Calculated properties

crystal, symmetry, case, functional, density of states within about 0.2 eV of the Fermi energy [states/eV per atom]
In₄AsP₃, Pm-3m, uniaxial [110] strain of +1%, r²SCAN+D3(BJ), 0.566